Relaxed structures from a DFT study of AlEt3 adsorbed on bare Cu(100)

They can include metastable forms and reference structures, such as a clean host or a free molecule. Learned potentials proposed many of the starting structures, and made any amorphous part.

A slab (AlC6Cu64H15), relaxed in r2SCAN+rVV10 with the first 32 atoms held:
86
Lattice="10.07 0 0 0 10.07 0 0 0 26" pbc="T T F"
Cu 1.259 1.259 5
Cu 3.776 1.259 5
Cu 6.294 1.259 5
Cu 8.811 1.259 5
Cu 1.259 3.776 5
Cu 3.776 3.776 5
Cu 6.294 3.776 5
Cu 8.811 3.776 5
Cu 1.259 6.294 5
Cu 3.776 6.294 5
Cu 6.294 6.294 5
Cu 8.811 6.294 5
Cu 1.259 8.811 5
Cu 3.776 8.811 5
Cu 6.294 8.811 5
Cu 8.811 8.811 5
Cu 0 0 6.78
Cu 2.518 0 6.78
Cu 5.035 0 6.78
Cu 7.553 0 6.78
Cu 0 2.518 6.78
Cu 2.518 2.518 6.78
Cu 5.035 2.518 6.78
Cu 7.553 2.518 6.78
Cu 0 5.035 6.78
Cu 2.518 5.035 6.78
Cu 5.035 5.035 6.78
Cu 7.553 5.035 6.78
Cu 0 7.553 6.78
Cu 2.518 7.553 6.78
Cu 5.035 7.553 6.78
Cu 7.553 7.553 6.78
Cu 6.295 8.818 8.55
Cu 1.26 1.249 8.563
Cu 3.772 1.255 8.566
Cu 6.295 1.264 8.561
Cu 8.818 1.262 8.563
Cu 1.254 3.765 8.554
Cu 3.801 3.786 8.585
Cu 6.298 3.808 8.629
Cu 8.784 3.799 8.601
Cu 1.253 6.304 8.556
Cu 3.789 6.284 8.575
Cu 6.301 6.254 8.609
Cu 8.794 6.279 8.595
Cu 1.261 8.821 8.566
Cu 3.776 8.812 8.569
Cu 8.811 8.808 8.569
Cu -0.001 0.004 10.31
Cu 2.519 0 10.311
Cu 7.557 0.005 10.295
Cu 0.005 2.509 10.285
Cu 2.512 2.513 10.286
Cu 5.037 2.486 10.293
Cu 7.553 2.486 10.298
Cu 0.04 5.034 10.29
Cu 2.484 5.031 10.261
Cu -0.001 7.569 10.287
Cu 2.52 7.553 10.287
Cu 5.054 7.566 10.282
Cu 7.533 7.577 10.307
Cu 5.041 10.068 10.305
Cu 7.589 5.044 10.53
Cu 4.992 5.052 10.456
H 4.191 4.324 12.166
Al 6.314 6.247 12.273
H 0.017 4.97 12.389
H 7.945 3.795 12.491
H 6.031 9.55 12.603
C 7.923 4.877 12.68
H 3.06 6.602 12.658
C 4.661 5.12 12.784
H 9.396 6.476 12.988
C 9.311 5.388 13.055
C 3.545 5.961 13.407
H 4.688 8.783 13.434
C 5.761 8.98 13.504
H 5.157 4.512 13.556
H 7.294 4.914 13.589
C 6.589 7.7 13.605
H 7.654 7.957 13.627
H 2.761 5.338 13.849
H 9.603 5.087 14.067
H 3.927 6.62 14.189
H 5.918 9.648 14.357
H 6.388 7.209 14.571

A slab (AlC6Cu64H15), relaxed in r2SCAN+rVV10 with the first 32 atoms held:
86
Lattice="10.07 0 0 0 10.07 0 0 0 26" pbc="T T F"
Cu 1.259 1.259 5
Cu 3.776 1.259 5
Cu 6.294 1.259 5
Cu 8.811 1.259 5
Cu 1.259 3.776 5
Cu 3.776 3.776 5
Cu 6.294 3.776 5
Cu 8.811 3.776 5
Cu 1.259 6.294 5
Cu 3.776 6.294 5
Cu 6.294 6.294 5
Cu 8.811 6.294 5
Cu 1.259 8.811 5
Cu 3.776 8.811 5
Cu 6.294 8.811 5
Cu 8.811 8.811 5
Cu 0 0 6.78
Cu 2.518 0 6.78
Cu 5.035 0 6.78
Cu 7.553 0 6.78
Cu 0 2.518 6.78
Cu 2.518 2.518 6.78
Cu 5.035 2.518 6.78
Cu 7.553 2.518 6.78
Cu 0 5.035 6.78
Cu 2.518 5.035 6.78
Cu 5.035 5.035 6.78
Cu 7.553 5.035 6.78
Cu 0 7.553 6.78
Cu 2.518 7.553 6.78
Cu 5.035 7.553 6.78
Cu 7.553 7.553 6.78
Cu 1.256 1.25 8.564
Cu 3.77 1.26 8.563
Cu 6.295 1.264 8.562
Cu 8.815 1.257 8.567
Cu 1.262 3.766 8.557
Cu 3.801 3.795 8.598
Cu 6.292 3.805 8.627
Cu 8.788 3.787 8.586
Cu 1.264 6.303 8.557
Cu 3.794 6.277 8.595
Cu 6.287 6.257 8.609
Cu 8.801 6.289 8.57
Cu 1.259 8.822 8.564
Cu 3.777 8.805 8.571
Cu 6.292 8.817 8.552
Cu 8.812 8.815 8.569
Cu 0 0.002 10.311
Cu 2.519 0.003 10.31
Cu 5.032 0.001 10.296
Cu 7.546 0.002 10.305
Cu 0.004 2.515 10.291
Cu 2.511 2.508 10.284
Cu 5.034 2.477 10.297
Cu 7.552 2.493 10.3
Cu 0.034 5.034 10.268
Cu 2.478 5.035 10.292
Cu 0.001 7.557 10.285
Cu 2.517 7.565 10.289
Cu 5.054 7.571 10.312
Cu 7.536 7.572 10.285
Cu 7.591 5.055 10.439
Cu 5 5.028 10.515
H 8.781 4.954 12.044
Al 6.244 6.212 12.27
H 4.657 3.711 12.426
H 2.53 4.943 12.412
C 4.696 4.786 12.652
H 6.978 9.366 12.682
C 7.99 5.244 12.776
C 3.325 5.289 13.097
H 3.262 6.379 13.12
H 7.301 3.219 13.21
H 8.483 6.083 13.287
H 4.876 8.145 13.304
H 5.361 4.776 13.536
C 5.853 7.703 13.53
C 6.904 8.808 13.627
C 7.809 4.047 13.715
H 7.904 8.416 13.834
H 8.77 3.669 14.074
H 3.047 4.909 14.085
H 6.671 9.538 14.407
H 5.733 7.218 14.511
H 7.214 4.305 14.596

A slab (AlC6Cu64H15), relaxed in r2SCAN+rVV10 with the first 32 atoms held:
86
Lattice="10.07 0 0 0 10.07 0 0 0 26" pbc="T T F"
Cu 1.259 1.259 5
Cu 3.776 1.259 5
Cu 6.294 1.259 5
Cu 8.811 1.259 5
Cu 1.259 3.776 5
Cu 3.776 3.776 5
Cu 6.294 3.776 5
Cu 8.811 3.776 5
Cu 1.259 6.294 5
Cu 3.776 6.294 5
Cu 6.294 6.294 5
Cu 8.811 6.294 5
Cu 1.259 8.811 5
Cu 3.776 8.811 5
Cu 6.294 8.811 5
Cu 8.811 8.811 5
Cu 0 0 6.78
Cu 2.518 0 6.78
Cu 5.035 0 6.78
Cu 7.553 0 6.78
Cu 0 2.518 6.78
Cu 2.518 2.518 6.78
Cu 5.035 2.518 6.78
Cu 7.553 2.518 6.78
Cu 0 5.035 6.78
Cu 2.518 5.035 6.78
Cu 5.035 5.035 6.78
Cu 7.553 5.035 6.78
Cu 0 7.553 6.78
Cu 2.518 7.553 6.78
Cu 5.035 7.553 6.78
Cu 7.553 7.553 6.78
Cu 1.247 1.264 8.554
Cu 3.786 1.263 8.556
Cu 6.303 1.256 8.566
Cu 8.802 1.257 8.564
Cu 1.278 3.803 8.599
Cu 3.76 3.795 8.596
Cu 6.29 3.776 8.569
Cu 8.812 3.771 8.564
Cu 1.288 6.291 8.625
Cu 3.739 6.287 8.611
Cu 6.3 6.291 8.55
Cu 8.818 6.294 8.561
Cu 1.269 8.787 8.586
Cu 3.77 8.798 8.577
Cu 6.295 8.812 8.568
Cu 8.81 8.817 8.565
Cu 2.51 0.034 10.262
Cu 10.066 0.005 10.289
Cu 2.517 2.479 10.288
Cu 5.048 2.516 10.287
Cu 7.555 2.52 10.309
Cu 10.061 2.512 10.284
Cu 5.057 5.049 10.309
Cu 7.553 5.036 10.298
Cu 10.031 5.035 10.298
Cu 5.059 7.529 10.287
Cu 7.555 7.548 10.299
Cu 10.045 7.552 10.296
Cu 5.035 10.068 10.289
Cu 7.552 10.069 10.311
Cu 2.537 7.597 10.447
Cu 2.511 5.005 10.519
H 1.966 8.469 12.242
Al 3.713 6.241 12.272
H 2.459 2.523 12.391
H 1.216 4.644 12.448
H 4.309 9.468 12.562
C 2.292 4.686 12.665
C 2.752 7.962 12.838
C 2.812 3.312 13.08
H 3.903 3.257 13.084
H 5.786 4.963 13.157
H 5.953 6.678 13.381
C 3.716 9.023 13.374
C 5.238 5.853 13.487
H 2.293 5.337 13.559
H 2.155 7.539 13.662
H 3.191 9.844 13.871
H 2.451 3.017 14.072
H 4.43 8.602 14.085
C 4.81 5.699 14.953
H 4.168 4.826 15.095
H 4.252 6.569 15.311
H 5.669 5.574 15.62

A slab (AlC6Cu64H15), relaxed in r2SCAN+rVV10 with the first 32 atoms held:
86
Lattice="10.07 0 0 0 10.07 0 0 0 26" pbc="T T F"
Cu 1.259 1.259 5
Cu 3.776 1.259 5
Cu 6.294 1.259 5
Cu 8.811 1.259 5
Cu 1.259 3.776 5
Cu 3.776 3.776 5
Cu 6.294 3.776 5
Cu 8.811 3.776 5
Cu 1.259 6.294 5
Cu 3.776 6.294 5
Cu 6.294 6.294 5
Cu 8.811 6.294 5
Cu 1.259 8.811 5
Cu 3.776 8.811 5
Cu 6.294 8.811 5
Cu 8.811 8.811 5
Cu 0 0 6.78
Cu 2.518 0 6.78
Cu 5.035 0 6.78
Cu 7.553 0 6.78
Cu 0 2.518 6.78
Cu 2.518 2.518 6.78
Cu 5.035 2.518 6.78
Cu 7.553 2.518 6.78
Cu 0 5.035 6.78
Cu 2.518 5.035 6.78
Cu 5.035 5.035 6.78
Cu 7.553 5.035 6.78
Cu 0 7.553 6.78
Cu 2.518 7.553 6.78
Cu 5.035 7.553 6.78
Cu 7.553 7.553 6.78
Cu 8.806 8.81 8.548
Cu 3.763 1.24 8.586
Cu 1.268 1.252 8.575
Cu 6.296 1.265 8.564
Cu 8.812 1.262 8.569
Cu 1.25 3.781 8.559
Cu 3.786 3.78 8.554
Cu 6.304 3.772 8.563
Cu 8.806 3.773 8.567
Cu 1.274 6.31 8.586
Cu 3.758 6.323 8.599
Cu 6.291 6.288 8.565
Cu 8.819 6.29 8.568
Cu 1.297 8.802 8.605
Cu 3.747 8.805 8.633
Cu 6.285 8.81 8.564
Cu 5.056 0.011 10.29
Cu 0.002 2.514 10.295
Cu 5.038 2.52 10.294
Cu 7.552 2.518 10.311
Cu 2.524 2.558 10.278
Cu 2.52 5.003 10.288
Cu 5.041 5.018 10.279
Cu 7.553 5.036 10.305
Cu 10.068 5.033 10.293
Cu 7.558 7.549 10.285
Cu 5.072 7.55 10.306
Cu 10.051 7.565 10.305
Cu 7.551 10.069 10.296
Cu 10.058 10.05 10.276
Cu 2.498 0.051 10.439
Cu 2.5 7.52 10.525
H 3.068 0.826 12.334
Al 1.271 8.754 12.266
H 4.937 7.024 12.356
H 2.666 6.129 12.47
H 7.969 8.643 12.5
H 0.727 1.887 12.635
C 2.78 7.211 12.631
C 2.253 0.345 12.909
C 4.22 7.543 13.018
H 4.445 8.611 12.958
C 1.312 1.427 13.444
C 8.493 8.947 13.419
H 8.568 10.039 13.379
H 9.73 7.181 13.492
H 2.149 7.34 13.532
C 9.858 8.27 13.518
H 2.804 9.951 13.742
H 1.854 2.235 13.944
H 4.467 7.205 14.03
H 0.594 1.015 14.157
H 7.835 8.691 14.256
H 0.228 8.489 14.505

A slab (AlC6Cu64H15), relaxed in rev-vdW-DF2 with the first 32 atoms held:
86
Lattice="10.204 0 0 0 10.204 0 0 0 26.3458" pbc="T T F"
Cu 1.276 1.276 5.066
Cu 3.826 1.276 5.066
Cu 6.378 1.276 5.066
Cu 8.928 1.276 5.066
Cu 1.276 3.826 5.066
Cu 3.826 3.826 5.066
Cu 6.378 3.826 5.066
Cu 8.928 3.826 5.066
Cu 1.276 6.378 5.066
Cu 3.826 6.378 5.066
Cu 6.378 6.378 5.066
Cu 8.928 6.378 5.066
Cu 1.276 8.928 5.066
Cu 3.826 8.928 5.066
Cu 6.378 8.928 5.066
Cu 8.928 8.928 5.066
Cu 0 0 6.87
Cu 2.551 0 6.87
Cu 5.102 0 6.87
Cu 7.653 0 6.87
Cu 0 2.551 6.87
Cu 2.551 2.551 6.87
Cu 5.102 2.551 6.87
Cu 7.653 2.551 6.87
Cu 0 5.102 6.87
Cu 2.551 5.102 6.87
Cu 5.102 5.102 6.87
Cu 7.653 5.102 6.87
Cu 0 7.653 6.87
Cu 2.551 7.653 6.87
Cu 5.102 7.653 6.87
Cu 7.653 7.653 6.87
Cu 1.278 1.266 8.675
Cu 3.822 1.271 8.676
Cu 6.378 1.28 8.669
Cu 8.936 1.278 8.672
Cu 1.271 3.812 8.661
Cu 3.851 3.835 8.693
Cu 6.383 3.86 8.74
Cu 8.899 3.85 8.712
Cu 6.387 6.339 8.719
Cu 1.27 6.391 8.661
Cu 3.84 6.369 8.683
Cu 8.906 6.363 8.707
Cu 1.278 8.938 8.677
Cu 3.826 8.929 8.678
Cu 6.379 8.932 8.661
Cu 8.928 8.925 8.679
Cu -0.001 0.004 10.445
Cu 7.658 0.004 10.427
Cu 0.004 2.545 10.42
Cu 2.547 2.548 10.423
Cu 5.104 2.521 10.425
Cu 7.653 2.518 10.429
Cu 0.041 5.102 10.408
Cu 2.517 5.098 10.387
Cu 2.554 7.651 10.422
Cu 5.119 7.663 10.42
Cu 7.632 7.677 10.447
Cu 10.202 7.667 10.421
Cu 2.553 10.203 10.446
Cu 5.108 10.201 10.433
Cu 5.061 5.12 10.571
Cu 7.686 5.117 10.676
H 4.265 4.405 12.334
Al 6.382 6.31 12.444
H 8.06 3.863 12.622
H 10.174 5.137 12.565
H 5.924 9.606 12.767
C 8.008 4.944 12.855
H 3.138 6.685 12.888
C 4.735 5.183 12.983
C 9.382 5.476 13.267
H 9.43 6.575 13.282
C 3.617 6.014 13.624
H 5.234 4.55 13.746
C 6.703 7.805 13.737
H 7.758 8.12 13.652
C 5.8 9.042 13.712
H 7.358 4.931 13.759
H 4.732 8.79 13.788
H 2.821 5.377 14.045
H 9.686 5.107 14.262
H 3.999 6.649 14.438
H 6.034 9.744 14.531
H 6.623 7.306 14.725

A slab (AlC6Cu64H15), relaxed in vdW-DF2 with the first 32 atoms held:
86
Lattice="10.6168 0 0 0 10.6168 0 0 0 27.4118" pbc="T T F"
Cu 1.327 1.327 5.271
Cu 3.981 1.327 5.271
Cu 6.636 1.327 5.271
Cu 9.289 1.327 5.271
Cu 1.327 3.981 5.271
Cu 3.981 3.981 5.271
Cu 6.636 3.981 5.271
Cu 9.289 3.981 5.271
Cu 1.327 6.636 5.271
Cu 3.981 6.636 5.271
Cu 6.636 6.636 5.271
Cu 9.289 6.636 5.271
Cu 1.327 9.289 5.271
Cu 3.981 9.289 5.271
Cu 6.636 9.289 5.271
Cu 9.289 9.289 5.271
Cu 0 0 7.148
Cu 2.655 0 7.148
Cu 5.308 0 7.148
Cu 7.963 0 7.148
Cu 0 2.655 7.148
Cu 2.655 2.655 7.148
Cu 5.308 2.655 7.148
Cu 7.963 2.655 7.148
Cu 0 5.308 7.148
Cu 2.655 5.308 7.148
Cu 5.308 5.308 7.148
Cu 7.963 5.308 7.148
Cu 0 7.963 7.148
Cu 2.655 7.963 7.148
Cu 5.308 7.963 7.148
Cu 7.963 7.963 7.148
Cu 1.327 1.329 9.032
Cu 3.981 1.329 9.034
Cu 6.636 1.33 9.036
Cu 9.29 1.328 9.034
Cu 1.328 3.978 9.031
Cu 3.982 3.982 9.034
Cu 6.636 3.98 9.035
Cu 9.29 3.98 9.034
Cu 1.327 6.637 9.035
Cu 3.979 6.634 9.033
Cu 6.636 6.628 9.024
Cu 9.293 6.635 9.034
Cu 1.326 9.29 9.034
Cu 3.978 9.292 9.032
Cu 6.635 9.299 9.025
Cu 9.293 9.29 9.032
Cu 5.303 0.002 10.85
Cu 0.006 5.302 10.849
Cu 5.323 7.964 10.835
Cu 7.946 7.965 10.837
Cu 0.002 0.003 10.857
Cu 2.648 0.003 10.853
Cu 7.969 0 10.852
Cu 0 2.654 10.858
Cu 2.654 2.655 10.857
Cu 5.309 2.659 10.857
Cu 7.963 2.654 10.86
Cu 2.652 5.306 10.853
Cu 5.308 5.308 10.855
Cu 7.964 5.307 10.853
Cu 2.657 7.965 10.852
Cu 10.614 7.966 10.854
H 10.008 7.872 13.48
H 3.625 8.121 13.539
H 5.256 10.477 13.45
H 8.444 5.84 13.573
H 5.071 5.996 13.624
H 7.775 10.015 13.684
Al 6.836 7.718 14.298
C 8.473 6.578 14.39
C 5.097 6.745 14.431
C 9.85 7.291 14.399
C 5.8 10.604 14.396
H 6.053 1.05 14.476
H 0.069 6.587 14.477
H 2.892 6.866 14.537
C 3.76 7.53 14.453
C 7.054 9.697 14.453
H 9.934 7.994 15.233
H 5.093 10.371 15.197
H 8.375 5.972 15.303
H 5.173 6.141 15.35
H 3.717 8.23 15.291
H 7.583 9.87 15.403

A slab (Cu64), relaxed in vdW-DF2 with the first 32 atoms held:
64
Lattice="10.6168 0 0 0 10.6168 0 0 0 27.4118" pbc="T T F"
Cu 1.327 1.327 5.271
Cu 3.981 1.327 5.271
Cu 6.636 1.327 5.271
Cu 9.289 1.327 5.271
Cu 1.327 3.981 5.271
Cu 3.981 3.981 5.271
Cu 6.636 3.981 5.271
Cu 9.289 3.981 5.271
Cu 1.327 6.636 5.271
Cu 3.981 6.636 5.271
Cu 6.636 6.636 5.271
Cu 9.289 6.636 5.271
Cu 1.327 9.289 5.271
Cu 3.981 9.289 5.271
Cu 6.636 9.289 5.271
Cu 9.289 9.289 5.271
Cu 0 0 7.148
Cu 2.655 0 7.148
Cu 5.308 0 7.148
Cu 7.963 0 7.148
Cu 0 2.655 7.148
Cu 2.655 2.655 7.148
Cu 5.308 2.655 7.148
Cu 7.963 2.655 7.148
Cu 0 5.308 7.148
Cu 2.655 5.308 7.148
Cu 5.308 5.308 7.148
Cu 7.963 5.308 7.148
Cu 0 7.963 7.148
Cu 2.655 7.963 7.148
Cu 5.308 7.963 7.148
Cu 7.963 7.963 7.148
Cu 1.327 1.327 9.033
Cu 3.981 1.328 9.034
Cu 6.636 1.328 9.033
Cu 9.29 1.327 9.034
Cu 1.327 3.981 9.033
Cu 3.982 3.982 9.034
Cu 6.636 3.981 9.034
Cu 9.29 3.981 9.034
Cu 1.327 6.636 9.033
Cu 3.981 6.636 9.033
Cu 6.636 6.635 9.033
Cu 9.29 6.636 9.033
Cu 1.327 9.29 9.034
Cu 3.981 9.29 9.034
Cu 6.636 9.29 9.033
Cu 9.29 9.29 9.034
Cu 0 0 10.855
Cu 2.654 0 10.855
Cu 5.309 0.001 10.854
Cu 7.963 0 10.855
Cu 0 2.654 10.855
Cu 2.654 2.655 10.855
Cu 5.309 2.655 10.855
Cu 7.963 2.654 10.855
Cu 0 5.309 10.855
Cu 2.654 5.309 10.855
Cu 5.309 5.309 10.855
Cu 7.963 5.309 10.855
Cu 0 7.963 10.855
Cu 2.655 7.963 10.855
Cu 5.309 7.963 10.854
Cu 7.962 7.963 10.854
